DFT results

formula  system  theory  remark  solute binding energy relative to a substitutional site in bulk MoSi2, negative if bound [eV]
As-for-Si substitution at the (112)[1-10] symmetric tilt grain boundary in MoSi2 with the C11b structure  substitutional for Si in the GB plane, 0.82 nm² per solute  DFT (r2SCAN)  not checked against measurements; the solute relaxes over 1 Å off that site  -0.67